Simulation summary

With DFT (r2SCAN), we obtain for the Zr_Al–Ti_Al complex in wurtzite aluminum nitride in P6_3mc (most stable geometry for each charge state) (remark: not checked against measurements) a relaxation volume (charge +1, Fermi level at the valence band top) of 12.6 Å³, a relaxation volume (charge +1, Fermi level at the conduction band bottom) of 19.3 Å³, a slope of the formation energy with tensile biaxial strain in the (001) plane (charge +1, Fermi level at the valence band top) of -284 meV/%, a slope of the formation energy with tensile strain under uniaxial stress along [100] (charge +1, Fermi level at the valence band top, minimum over orientations) of -114 meV/% and a slope of the formation energy with tensile strain under uniaxial stress along [100] (charge +1, Fermi level at the valence band top, maximum over orientations) of -95 meV/%.
Calculations on Al on Y's site next to N on O's site in cubic Y2O3 in Ia-3 (in its lowest form at each charge) with DFT (r2SCAN) (remark: not checked against measurements) yield a relaxation volume (charge -1, Fermi level at the valence band top) of -9.9 Å³, a relaxation volume (charge -1, Fermi level at the conduction band bottom) of -14.2 Å³, a slope of the formation energy with tensile biaxial strain in the (001) plane (charge -1, Fermi level at the valence band top, minimum over orientations) of 57 meV/%, a slope of the formation energy with tensile biaxial strain in the (001) plane (charge -1, Fermi level at the valence band top, maximum over orientations) of 109 meV/%, a slope of the formation energy with tensile strain under uniaxial stress along [110] (charge -1, Fermi level at the valence band top, minimum over orientations) of 2 meV/% and a slope of the formation energy with tensile strain under uniaxial stress along [110] (charge -1, Fermi level at the valence band top, maximum over orientations) of 49 meV/%.
With DFT (r2SCAN), we obtain for Te on As's site next to Zn on Ga's site in zinc-blende GaAs in F-43m (in its lowest form at each charge) a relaxation volume (charge 0) of 11.1 Å³, a slope of the formation energy with tensile biaxial strain in the (001) plane (charge 0) of -57 meV/%, a slope of the formation energy with tensile strain under uniaxial stress along [110] (charge 0, minimum over orientations) of -31 meV/% and a slope of the formation energy with tensile strain under uniaxial stress along [110] (charge 0, maximum over orientations) of -26 meV/%.
Calculations on the Zn_Ga–Fe_Ga complex in alpha-gallium nitride (most stable geometry for each charge state) with DFT (r2SCAN) (remark: not checked against measurements) yield a relaxation volume (charge 0) of 1.1 Å³, a slope of the formation energy with tensile biaxial strain in the (001) plane (charge 0) of 9 meV/%, a slope of the formation energy with tensile strain under uniaxial stress along [100] (charge 0, minimum over orientations) of -18 meV/% and a slope of the formation energy with tensile strain under uniaxial stress along [100] (charge 0, maximum over orientations) of 40 meV/%.
With DFT (r2SCAN), we obtain for vacancy-mediated zirconium self-diffusion in orthorhombic zirconium disilicide in Cmcm (self-diffusion, axes labelled so that c < a < b) a relaxation volume (in the lowest state) of -8.2 Å³ and a relaxation volume (at the transition state) of 9.0 Å³.
Calculations on F on O's site next to Ge on Si's site in α-quartz SiO2 in P3221 (in its lowest form at each charge) with DD-r2SCAN (remark: not checked against measurements) yield a relaxation volume (charge -1, Fermi level at the valence band top) of 5.2 Å³, a relaxation volume (charge -1, Fermi level at the conduction band bottom) of -15.5 Å³, a slope of the formation energy with tensile biaxial strain in the (001) plane (charge -1, Fermi level at the valence band top) of -27 meV/%, a slope of the formation energy with tensile strain under uniaxial stress along [100] (charge -1, Fermi level at the valence band top, minimum over orientations) of -27 meV/% and a slope of the formation energy with tensile strain under uniaxial stress along [100] (charge -1, Fermi level at the valence band top, maximum over orientations) of 5 meV/%.
With DFT (r2SCAN), we obtain for Ag on Zn's site next to Na on Zn's site in zinc-blende ZnS in F-43m (in its lowest form at each charge) (remark: the pair may not be bound; not checked against measurements) a relaxation volume (charge -2, Fermi level at the valence band top) of 19.2 Å³, a relaxation volume (charge -2, Fermi level at the conduction band bottom) of 0.5 Å³, a slope of the formation energy with tensile biaxial strain in the (001) plane (charge -2, Fermi level at the valence band top, minimum over orientations) of -84 meV/%, a slope of the formation energy with tensile biaxial strain in the (001) plane (charge -2, Fermi level at the valence band top, maximum over orientations) of -60 meV/%, a slope of the formation energy with tensile strain under uniaxial stress along [110] (charge -2, Fermi level at the valence band top, minimum over orientations) of -44 meV/% and a slope of the formation energy with tensile strain under uniaxial stress along [110] (charge -2, Fermi level at the valence band top, maximum over orientations) of -21 meV/%.
Calculations on Tc_Sn in cassiterite (tin dioxide) (most stable geometry for each charge state) with hybrid DFT (HSE06) (remark: not checked against measurements) yield a relaxation volume (charge +1, Fermi level at the valence band top) of -5.0 Å³ and a relaxation volume (charge +1, Fermi level at the conduction band bottom) of 3.8 Å³.
With HSEsol, we obtain for the Be_Al–Be_Al complex in zinc blende aluminum arsenide (most stable geometry for each charge state) (remark: not checked against measurements) a relaxation volume (charge 0) of -13.3 Å³, a slope of the formation energy with tensile biaxial strain in the (001) plane (charge 0, minimum over orientations) of 18 meV/%, a slope of the formation energy with tensile biaxial strain in the (001) plane (charge 0, maximum over orientations) of 162 meV/%, a slope of the formation energy with tensile strain under uniaxial stress along [110] (charge 0, minimum over orientations) of -20 meV/% and a slope of the formation energy with tensile strain under uniaxial stress along [110] (charge 0, maximum over orientations) of 123 meV/%.
Calculations on the P_Si–La_Zr complex in zircon (ZrSiO4) (most stable geometry for each charge state) with HSEsol (remark: not checked against measurements) yield a relaxation volume (charge -2, Fermi level at the valence band top) of 21.9 Å³, a relaxation volume (charge -2, Fermi level at the conduction band bottom) of 13.8 Å³, a slope of the formation energy with tensile biaxial strain in the (001) plane (charge -2, Fermi level at the valence band top) of -346 meV/%, a slope of the formation energy with tensile strain under uniaxial stress along [100] (charge -2, Fermi level at the valence band top, minimum over orientations) of -165 meV/% and a slope of the formation energy with tensile strain under uniaxial stress along [100] (charge -2, Fermi level at the valence band top, maximum over orientations) of -162 meV/%.
With hybrid DFT (HSE06), we obtain for Ir on In's site in zinc-blende InP in F-43m (in its lowest form at each charge) a relaxation volume (charge +1, Fermi level at the valence band top) of -15.1 Å³, a relaxation volume (charge +1, Fermi level at the conduction band bottom) of -0.9 Å³, a slope of the formation energy with tensile biaxial strain in the (001) plane (charge +1, Fermi level at the valence band top, minimum over orientations) of 26 meV/%, a slope of the formation energy with tensile biaxial strain in the (001) plane (charge +1, Fermi level at the valence band top, maximum over orientations) of 78 meV/%, a slope of the formation energy with tensile strain under uniaxial stress along [110] (charge +1, Fermi level at the valence band top, minimum over orientations) of -15 meV/% and a slope of the formation energy with tensile strain under uniaxial stress along [110] (charge +1, Fermi level at the valence band top, maximum over orientations) of 41 meV/%.
Calculations on the W_Hf–C_O complex in monoclinic hafnium oxide (most stable geometry for each charge state) with DFT (r2SCAN) (remark: not checked against measurements) yield a relaxation volume (charge -2, Fermi level at the valence band top) of 6.9 Å³ and a relaxation volume (charge -2, Fermi level at the conduction band bottom) of 5.1 Å³.
With DD-r2SCAN, we obtain for the S_Si–Pt_Si complex in diamond cubic silicon (most stable geometry for each charge state) a relaxation volume (charge +2, Fermi level at the valence band top) of -3.5 Å³, a relaxation volume (charge +2, Fermi level at the conduction band bottom) of -8.9 Å³, a slope of the formation energy with tensile biaxial strain in the (001) plane (charge +2, Fermi level at the valence band top) of 27 meV/%, a slope of the formation energy with tensile strain under uniaxial stress along [110] (charge +2, Fermi level at the valence band top, minimum over orientations) of -52 meV/% and a slope of the formation energy with tensile strain under uniaxial stress along [110] (charge +2, Fermi level at the valence band top, maximum over orientations) of 78 meV/%.
Calculations on vanadium (V, which isn't a vacancy) on Si's site in 3C-SiC in F-43m (in its lowest form at each charge) with DFT (r2SCAN) (remark: not checked against measurements) yield a relaxation volume (charge +1, Fermi level at the valence band top) of 2.1 Å³, a relaxation volume (charge +1, Fermi level at the conduction band bottom) of 1.6 Å³, a slope of the formation energy with tensile biaxial strain in the (001) plane (charge +1, Fermi level at the valence band top) of -40 meV/% and a slope of the formation energy with tensile strain under uniaxial stress along [110] (charge +1, Fermi level at the valence band top) of -21 meV/%.
Calculations on the Si_Hf–B_Si complex in hafnon (hafnium silicate) (most stable geometry for each charge state) with DD-r2SCAN (remark: not checked against measurements) yield a relaxation volume (charge -1, Fermi level at the valence band top) of -14.2 Å³, a relaxation volume (charge -1, Fermi level at the conduction band bottom) of -18.1 Å³, a slope of the formation energy with tensile biaxial strain in the (001) plane (charge -1, Fermi level at the valence band top) of 429 meV/%, a slope of the formation energy with tensile strain under uniaxial stress along [100] (charge -1, Fermi level at the valence band top, minimum over orientations) of 147 meV/% and a slope of the formation energy with tensile strain under uniaxial stress along [100] (charge -1, Fermi level at the valence band top, maximum over orientations) of 260 meV/%.
Calculations on the Zr_La–F_O complex in hexagonal lanthanum oxide (most stable geometry for each charge state) with hybrid DFT (HSE06) (remark: not checked against measurements) yield a relaxation volume (charge 0) of 0.6 Å³, a slope of the formation energy with tensile biaxial strain in the (001) plane (charge 0) of -29 meV/%, a slope of the formation energy with tensile strain under uniaxial stress along [100] (charge 0, minimum over orientations) of -51 meV/% and a slope of the formation energy with tensile strain under uniaxial stress along [100] (charge 0, maximum over orientations) of 32 meV/%.
With DFT (r2SCAN), we obtain for F on O's site next to P on Si's site in Si2N2O in Cmc21 (in its lowest form at each charge) (remark: not checked against measurements) a relaxation volume (charge 0) of 9.4 Å³, a slope of the formation energy with tensile biaxial strain in the (001) plane (charge 0) of -170 meV/% and a slope of the formation energy with tensile strain under uniaxial stress along [100] (charge 0) of -40 meV/%.
Calculations on interstitial K in CaF2 in Fm-3m (in the lowest form on its migration path) with hybrid DFT (HSE06) (remark: not checked against measurements) yield a relaxation volume (charge +1, Fermi level at the valence band top) of 21.5 Å³ and a relaxation volume (charge +1, Fermi level at the conduction band bottom) of 33.7 Å³.
With DD-r2SCAN, we obtain for the Si_B–As_B complex in c-boron arsenide (most stable geometry for each charge state) (remark: not checked against measurements) a relaxation volume (charge -1, Fermi level at the valence band top) of 30.4 Å³, a relaxation volume (charge -1, Fermi level at the conduction band bottom) of 31.5 Å³, a slope of the formation energy with tensile biaxial strain in the (001) plane (charge -1, Fermi level at the valence band top, minimum over orientations) of -461 meV/%, a slope of the formation energy with tensile biaxial strain in the (001) plane (charge -1, Fermi level at the valence band top, maximum over orientations) of -348 meV/%, a slope of the formation energy with tensile strain under uniaxial stress along [110] (charge -1, Fermi level at the valence band top, minimum over orientations) of -229 meV/% and a slope of the formation energy with tensile strain under uniaxial stress along [110] (charge -1, Fermi level at the valence band top, maximum over orientations) of -159 meV/%.
With DD-r2SCAN, we obtain for Ga on Al's site next to N on O's site in theta-Al2O3 in C2/m (in its lowest form at each charge) (remark: not checked against measurements) a relaxation volume (charge -1, Fermi level at the valence band top) of 5.8 Å³, a relaxation volume (charge -1, Fermi level at the conduction band bottom) of -1.4 Å³, a slope of the formation energy with tensile biaxial strain in the (001) plane (charge -1, Fermi level at the valence band top) of -126 meV/% and a slope of the formation energy with tensile strain under uniaxial stress along [100] (charge -1, Fermi level at the valence band top) of -40 meV/%.
With DD-r2SCAN, we obtain for the V_Sb–Si_Sb complex in zinc blende gallium antimonide (most stable geometry for each charge state) (remark: not checked against measurements) a relaxation volume (charge +2, Fermi level at the valence band top) of 13.4 Å³, a relaxation volume (charge +2, Fermi level at the conduction band bottom) of 59.9 Å³, a slope of the formation energy with tensile biaxial strain in the (001) plane (charge +2, Fermi level at the valence band top, minimum over orientations) of -57 meV/%, a slope of the formation energy with tensile biaxial strain in the (001) plane (charge +2, Fermi level at the valence band top, maximum over orientations) of -51 meV/%, a slope of the formation energy with tensile strain under uniaxial stress along [110] (charge +2, Fermi level at the valence band top, minimum over orientations) of -32 meV/% and a slope of the formation energy with tensile strain under uniaxial stress along [110] (charge +2, Fermi level at the valence band top, maximum over orientations) of -24 meV/%.
Calculations on the Zn_Ga–Cl_O complex in beta-gallium oxide in C2/m (most stable geometry for each charge state) with hybrid DFT (HSE06) (remark: not checked against measurements) yield a relaxation volume (charge +2, Fermi level at the valence band top) of 12.6 Å³, a relaxation volume (charge +2, Fermi level at the conduction band bottom) of 27.4 Å³, a slope of the formation energy with tensile biaxial strain in the (001) plane (charge +2, Fermi level at the valence band top) of -133 meV/% and a slope of the formation energy with tensile strain under uniaxial stress along [100] (charge +2, Fermi level at the valence band top) of 32 meV/%.
With DFT (r2SCAN), we obtain for the V_Zr–Cu_Zr complex in rock salt zirconium nitride (in the most stable geometry along its diffusion pathway) (remark: not checked against measurements) a relaxation volume of -1.1 Å³.
Calculations on the Al_Ge–Al_Ge complex in tetragonal germanium dioxide (most stable geometry for each charge state) with hybrid DFT (HSE06) (remark: the pair may not be bound; not checked against measurements) yield a relaxation volume (charge -2, Fermi level at the valence band top) of 0.6 Å³, a relaxation volume (charge -2, Fermi level at the conduction band bottom) of -16.3 Å³, a slope of the formation energy with tensile biaxial strain in the (001) plane (charge -2, Fermi level at the valence band top) of -28 meV/% and a slope of the formation energy with tensile strain under uniaxial stress along [100] (charge -2, Fermi level at the valence band top) of -8 meV/%.
Calculations on the V_O–Y_Zr complex in ordered Hf0.5Zr0.5O2 in Pc (chemically ordered alloy, most stable configuration at every charge state) with DD-r2SCAN (remark: not checked against measurements) yield a relaxation volume (charge 0) of 3.7 Å³.
Calculations on the V_Zn–Al_Zn complex in zinc blende ZnSe (most stable geometry for each charge state) with hybrid DFT (HSE06) (remark: not checked against measurements) yield a relaxation volume (charge 0) of -7.9 Å³, a slope of the formation energy with tensile biaxial strain in the (001) plane (charge 0, minimum over orientations) of 7 meV/%, a slope of the formation energy with tensile biaxial strain in the (001) plane (charge 0, maximum over orientations) of 35 meV/%, a slope of the formation energy with tensile strain under uniaxial stress along [110] (charge 0, minimum over orientations) of 1 meV/% and a slope of the formation energy with tensile strain under uniaxial stress along [110] (charge 0, maximum over orientations) of 31 meV/%.
Calculations on interstitial N next to a vacancy of Al in Cu2Al3 in P-3m1 (vacancy on the 2d Al site, in a hole beside the vacant site) with DFT (r2SCAN) (remark: only metastable, as the same atoms are lower as a pair) yield a relaxation volume (180-site supercell) of 5.4 Å³, a distance from the defect atom to the nearest Al atom of 1.81 Å, a distance from the N defect atom to the center of the vacant site of 2.36 Å and a Bader charge of the N defect atom of -2.27 e.
Calculations on the Hf_Si–C_Si complex in beta-silicon nitride (most stable geometry for each charge state) with DD-r2SCAN (remark: not checked against measurements) yield a relaxation volume (charge -1, Fermi level at the valence band top) of 6.3 Å³ and a relaxation volume (charge -1, Fermi level at the conduction band bottom) of 4.0 Å³.
With DFT (r2SCAN), we obtain for carbon interstitial migration in hexagonal osmium in P6_3/mmc (highest TS for [001] diffusion, C–Os coordination number 3) (remark: rough, from a coarse k-mesh) a relaxation volume of 10.1 Å³.
Calculations on the Sn_Ge–N_Ge complex in diamond-cubic germanium (most stable geometry for each charge state) with DD-r2SCAN yield a relaxation volume (charge 0) of -11.7 Å³, a slope of the formation energy with tensile biaxial strain in the (001) plane (charge 0) of 70 meV/%, a slope of the formation energy with tensile strain under uniaxial stress along [110] (charge 0, minimum over orientations) of 33 meV/% and a slope of the formation energy with tensile strain under uniaxial stress along [110] (charge 0, maximum over orientations) of 36 meV/%.
With hybrid DFT (HSE06), we obtain for the V_In–S_As complex in CuAu-I ordered In0.5Ga0.5As in P-4m2 (chemically ordered alloy, most stable configuration at every charge state) (remark: not checked against measurements) a relaxation volume (charge -2, Fermi level at the valence band top) of -27.0 Å³, a relaxation volume (charge -2, Fermi level at the conduction band bottom) of -60.2 Å³, a slope of the formation energy with tensile biaxial strain in the (001) plane (charge -2, Fermi level at the valence band top) of 213 meV/%, a slope of the formation energy with tensile strain under uniaxial stress along [100] of the tetragonal cell (charge -2, Fermi level at the valence band top, minimum over orientations) of 100 meV/% and a slope of the formation energy with tensile strain under uniaxial stress along [100] of the tetragonal cell (charge -2, Fermi level at the valence band top, maximum over orientations) of 108 meV/%.
With hybrid DFT (HSE06), we obtain for Ca on Zr's site next to Ta on Zr's site in monoclinic ZrO2 in P21/c (in its lowest form at each charge) (remark: not checked against measurements) a relaxation volume (charge -2, Fermi level at the valence band top) of 4.8 Å³ and a relaxation volume (charge -2, Fermi level at the conduction band bottom) of 6.0 Å³.